Calculations on an O substitutional on B (site 1 of 5) in monoclinic magnesium heptaboride (MgB7) (C2/m, #12) (1 of 56 replaced) with TM (remark: doubtful: it includes the strain energy of another functional's geometry) yield a substitution energy of 1.47 eV.

Calculations on the (10-10) surface of ThIrAl (P-62m) (12.3 Å film) with HSE yield an E_vac − E_F of 2.83 eV.

Calculations on a neutral O monovacancy (2-fold site) in rhombohedral Cr2Sr3O8 (R-3m, #166) (26-atom supercell) with r²SCAN yield an average DOS within approximately ±0.4 eV of the Fermi level of 0.382 states/eV per atom, a spin polarization near E_F of 99.94 % and a net μ_spin per cell of 6 Bohr magnetons.

Calculations on a neutral Sn antisite on the Ge site in cubic SnGe4SiN8 (F-43m, #216) (28-atom supercell) with HISS+SOC yield a computed max. energy gap near E_F of 3.646 eV and a computed E_gap (HOMO-LUMO) of 3.646 eV.

Calculations on a vanadium substitutional on Cd in rhombohedral cadmium carbodiimide (CdCN2) (R-3m, #166) (with 12.5% vanadium) with r²SCAN (remark: doubtful) yield a computed max. energy gap near E_F of 1.491 eV.

Calculations on monoclinic AgGeSiP3(0 1 0) surface (Cm, #8) (t_film = 7.5 Å) with PBEsol+D3(BJ) yield an E_vac − E_VBM of 5.28 eV.

With r²SCAN, we obtain for rhombohedral Ni4FeHf (R3m, #160) a ν_VRH of 0.294, a speed of sound (longitudinal, polycrystalline) of 5.480 km s⁻¹, a polycrystalline transverse sound velocity of 2.958 km s⁻¹ and a Debye characteristic temperature from elastic data of 424.5 K.

Calculations on a Lu substitutional on Sc in trigonal Ga3RuSc3Ge2 (P31m, #157) (1 of 9 replaced) with optB88-vdW yield an average DOS within approximately ±0.4 eV of the Fermi level of 0.338 states/eV per atom.

With PET-OMAD-S (machine-learned potential), we obtain for a Si substitutional on Ge in cubic Ir7Sc4Ge6 (Im-3m, #229) (1 of 12 replaced) a substitution energy of -0.67 eV.

Calculations on a neutral H interstitial in Ca2SnS4 (Pbam) (28-atom cell) with r²SCAN yield a computed max. energy gap near E_F of 1.031 eV and a computed E_gap (HOMO-LUMO) of 0.000 eV. Measurements on undoped Ca2SnS4 (orthorhombic) find a band gap of 2.32 eV.

With optB86b-vdW, we obtain for Se substituting for As (next to 3 Al and 1 Ga) in GaAl4PAs4 (Cm) (1 in 20) a computed max. energy gap near E_F of 1.458 eV and a computed E_gap (HOMO-LUMO) of 0.000 eV.

Calculations on an Al substitutional on Te in orthorhombic BaH2TeO2F4 (Pmn21, #31) (1 of 4 replaced) with r2SCAN+D3(BJ) (remark: doubtful: it includes the strain energy of another functional's geometry) yield a substitution energy of -3.79 eV.